DFT results

TlNaI2 (P4/mmm) was studied in revPBE, where its theoretical lowest direct band-gap energy E_dir equals 2.654 eV. Within r2SCAN0, BaSrZr2O6 (Pmm2, #25) is found to have a theoretical lowest direct band-gap energy E_dir of 6.318 eV.